Computed values

[TPSS] HSe₂Ta [R3m], V_Ta⁰ center, supercell size: 28 atoms, reference: pure elements (remark: doubtful: it includes the strain energy of another functional's geometry): formation energy = 7.41 eV